Calculated properties

BaIn₂As₂ [#194] | r2SCAN+rVV10 | rigidity modulus: 30 GPa | modulus of elasticity in tension: 76 GPa
KZn(CO₃)F [#188] | r2SCAN+rVV10 | rigidity modulus: 23 GPa | modulus of elasticity in tension: 61 GPa
Co₂CrGa Heusler alloy | DFT-r2SCAN | rigidity modulus: 94 GPa | modulus of elasticity in tension: 246 GPa
HfBi₂ [#58] | r2SCAN+rVV10 | rigidity modulus: 43 GPa | modulus of elasticity in tension: 110 GPa
Sc₅Te₈ [#12] | r2SCAN+rVV10 | rigidity modulus: 20 GPa | modulus of elasticity in tension: 50 GPa
Sc₆CdTe₂ [#62] | DFT-PBEsol | rigidity modulus: 38 GPa | modulus of elasticity in tension: 97 GPa
Y2PtSe [Cmcm] | DFT-r2SCAN | rigidity modulus: 35 GPa | modulus of elasticity in tension: 93 GPa
LaMn₂P₂ [#139] | DFT-r2SCAN | rigidity modulus: 40 GPa | modulus of elasticity in tension: 102 GPa